La₄GeS₃ (space group #139); r2SCAN; r2SCAN square-wire resistivity ρ (w = 8 nm, T = 300 K, any SOC correction included): 44.4 μΩ-cm; Drude relaxation time at 300 K (r2SCAN, with any spin-orbit correction): 13.4 fs; phonon-limited resistivity at 77 K from the Ziman formula (r2SCAN, including any spin-orbit correction): 3.96 μΩ-cm; plasma frequency (r2SCAN, with any SOC correction): 3.84 eV; relative increase in electron-phonon resistivity with temperature at 300 K in r²SCAN (spin-orbit correction included, if any): 0.360 % per K; maximum-to-minimum directional resistivity ratio: 1.19
Ta3S2 (space group I4/mmm); the Boltzmann equation for a metal (on r2SCAN's electron-phonon coupling, with PBEsol's spin-orbit correction); r2SCAN square-wire resistivity ρ (w = 8 nm, T = 300 K, any SOC correction included): 38.9 μΩ-cm; Drude relaxation time at 300 K (r2SCAN, with any spin-orbit correction): 7.6 fs; resistivity anisotropy ρ_max/ρ_min (r2SCAN, with any spin-orbit correction): 14.02; ρ_ph(300 K) along the best-conducting direction (r2SCAN, SOC-corrected where applicable): 25.55 μΩ-cm
NbNiSi (space group #62); r2SCAN; r2SCAN square-wire resistivity ρ (w = 8 nm, T = 300 K, any SOC correction included): 70.5 μΩ-cm; Drude relaxation time at 300 K (r2SCAN, with any spin-orbit correction): 10.0 fs; electron-phonon resistivity at 77 K in the Ziman approximation: 9.37 μΩ-cm; plasma frequency (r2SCAN, with any SOC correction): 2.65 eV; relative increase in electron-phonon resistivity with temperature at 300 K in r²SCAN (spin-orbit correction included, if any): 0.376 % per K; resistivity anisotropy ρ_max/ρ_min (r2SCAN, with any spin-orbit correction): 1.82
Nb₉Mo₇ (space group #221); r2SCAN; r2SCAN square-wire resistivity ρ (w = 8 nm, T = 300 K, any SOC correction included): 15.2 μΩ-cm; Drude relaxation time at 300 K (r2SCAN, with any spin-orbit correction): 13.7 fs; phonon-limited resistivity at 77 K from the Ziman formula (r2SCAN, including any spin-orbit correction): 0.71 μΩ-cm; plasma frequency (r2SCAN, with any SOC correction): 7.93 eV; relative increase in electron-phonon resistivity with temperature at 300 K in r²SCAN (spin-orbit correction included, if any): 0.374 % per K; maximum-to-minimum directional resistivity ratio: 1.00
Sc4GeS3 (space group I4/mmm); r2SCAN; r2SCAN square-wire resistivity ρ (w = 8 nm, T = 300 K, any SOC correction included): 35.4 μΩ-cm; Drude relaxation time at 300 K (r2SCAN, with any spin-orbit correction): 10.6 fs; phonon-limited resistivity at 77 K from the Ziman formula (r2SCAN, including any spin-orbit correction): 2.43 μΩ-cm; plasma frequency (r2SCAN, with any SOC correction): 4.59 eV; relative increase in electron-phonon resistivity with temperature at 300 K in r²SCAN (spin-orbit correction included, if any): 0.383 % per K; maximum-to-minimum directional resistivity ratio: 1.03
Y₄CN (space group #74); r2SCAN; r2SCAN square-wire resistivity ρ (w = 8 nm, T = 300 K, any SOC correction included): 75.6 μΩ-cm; Drude relaxation time at 300 K (r2SCAN, with any spin-orbit correction): 13.6 fs; phonon-limited resistivity at 77 K from the Ziman formula (r2SCAN, including any spin-orbit correction): 6.39 μΩ-cm; plasma frequency (r2SCAN, with any SOC correction): 2.59 eV; phonon-limited temperature coefficient of resistivity α (300 K): 0.396 % per K; resistivity anisotropy ρ_max/ρ_min (r2SCAN, with any spin-orbit correction): 1.10
Mg15Cd (space group P-6m2); r2SCAN; r2SCAN square-wire resistivity ρ (w = 8 nm, T = 300 K, any SOC correction included): 18.0 μΩ-cm; Drude relaxation time at 300 K: 19.5 fs; phonon-limited resistivity at 77 K from the Ziman formula (r2SCAN, including any spin-orbit correction): 0.85 μΩ-cm; ħω_p (r²SCAN): 6.25 eV; relative increase in electron-phonon resistivity with temperature at 300 K in r²SCAN (spin-orbit correction included, if any): 0.374 % per K; resistivity anisotropy ρ_max/ρ_min (r2SCAN, with any spin-orbit correction): 1.09
Li8Mg (space group R-3), spin-orbit: if heavy; r2SCAN; r2SCAN square-wire resistivity ρ (w = 8 nm, T = 300 K, any SOC correction included): 30.8 μΩ-cm
Ti₄GeN₂ (space group #63); r2SCAN; r2SCAN square-wire resistivity ρ (w = 8 nm, T = 300 K, any SOC correction included): 37.5 μΩ-cm; Drude relaxation time at 300 K (r2SCAN, with any spin-orbit correction): 13.2 fs; phonon-limited resistivity at 77 K from the Ziman formula (r2SCAN, including any spin-orbit correction): 3.46 μΩ-cm; plasma frequency (r2SCAN, with any SOC correction): 2.93 eV; phonon-limited temperature coefficient of resistivity α (300 K): 0.431 % per K; resistivity anisotropy ρ_max/ρ_min (r2SCAN, with any spin-orbit correction): 2.95
ScCuIn₂ (space group #139); r2SCAN; r2SCAN square-wire resistivity ρ (w = 8 nm, T = 300 K, any SOC correction included): 29.6 μΩ-cm; Drude relaxation time at 300 K (r2SCAN, with any spin-orbit correction): 16.1 fs; phonon-limited resistivity at 77 K from the Ziman formula (r2SCAN, including any spin-orbit correction): 2.56 μΩ-cm; plasma frequency (r2SCAN, with any SOC correction): 4.65 eV; phonon-limited temperature coefficient of resistivity α (300 K): 0.353 % per K; resistivity anisotropy ρ_max/ρ_min (r2SCAN, with any spin-orbit correction): 2.25
Y₄P₃ (space group #166); r2SCAN; r2SCAN square-wire resistivity ρ (w = 8 nm, T = 300 K, any SOC correction included): 50.9 μΩ-cm; Drude relaxation time at 300 K (r2SCAN, with any spin-orbit correction): 26.6 fs; phonon-limited resistivity at 77 K from the Ziman formula (r2SCAN, including any spin-orbit correction): 4.42 μΩ-cm; ħω_p (r²SCAN): 2.45 eV; relative increase in electron-phonon resistivity with temperature at 300 K in r²SCAN (spin-orbit correction included, if any): 0.372 % per K; resistivity anisotropy ρ_max/ρ_min (r2SCAN, with any spin-orbit correction): 6.60
YZr₂N₃ (space group #139); r2SCAN; r2SCAN square-wire resistivity ρ (w = 8 nm, T = 300 K, any SOC correction included): 32.1 μΩ-cm; Drude relaxation time at 300 K (r2SCAN, with any spin-orbit correction): 5.4 fs; phonon-limited resistivity at 77 K from the Ziman formula (r2SCAN, including any spin-orbit correction): 2.21 μΩ-cm; plasma frequency (r2SCAN, with any SOC correction): 6.29 eV; relative increase in electron-phonon resistivity with temperature at 300 K in r²SCAN (spin-orbit correction included, if any): 0.420 % per K; maximum-to-minimum directional resistivity ratio: 1.26
ZrAl₄C₄ (space group #164); r2SCAN; r2SCAN square-wire resistivity ρ (w = 8 nm, T = 300 K, any SOC correction included): 98.8 μΩ-cm; Drude relaxation time at 300 K (r2SCAN, with any spin-orbit correction): 16.4 fs; phonon-limited resistivity at 77 K from the Ziman formula (r2SCAN, including any spin-orbit correction): 6.65 μΩ-cm; plasma frequency (r2SCAN, with any SOC correction): 1.77 eV; phonon-limited temperature coefficient of resistivity α (300 K): 0.476 % per K; resistivity anisotropy ρ_max/ρ_min (r2SCAN, with any spin-orbit correction): 20.77
ScTi4N4 (space group I4/m); r2SCAN; r2SCAN square-wire resistivity ρ (w = 8 nm, T = 300 K, any SOC correction included): 26.8 μΩ-cm; Drude relaxation time at 300 K (r2SCAN, with any spin-orbit correction): 14.4 fs; electron-phonon resistivity at 77 K in the Ziman approximation: 1.15 μΩ-cm; plasma frequency (r2SCAN, with any SOC correction): 3.75 eV; relative increase in electron-phonon resistivity with temperature at 300 K in r²SCAN (spin-orbit correction included, if any): 0.484 % per K; resistivity anisotropy ρ_max/ρ_min (r2SCAN, with any spin-orbit correction): 1.91
Zr₃BeN (space group #63); r2SCAN; r2SCAN square-wire resistivity ρ (w = 8 nm, T = 300 K, any SOC correction included): 45.2 μΩ-cm; Drude relaxation time at 300 K: 6.85 fs; phonon-limited resistivity at 77 K from the Ziman formula (r2SCAN, including any spin-orbit correction): 8.68 μΩ-cm; ħω_p (r²SCAN): 3.30 eV; relative increase in electron-phonon resistivity with temperature at 300 K in r²SCAN (spin-orbit correction included, if any): 0.389 % per K; resistivity anisotropy ρ_max/ρ_min (r2SCAN, with any spin-orbit correction): 3.14
beta1-Ni₃Si, spin-orbit: if heavy; r2SCAN; r2SCAN square-wire resistivity ρ (w = 8 nm, T = 300 K, any SOC correction included): 61.6 μΩ-cm